DFT results

Formula & Space group & System & Theory & E_surf [J m⁻²] \\
\hline
InZnPd4Sc2(10-10) & R-3m, no. 166 & 5.2 Å film & r2SCAN & 1.39 \\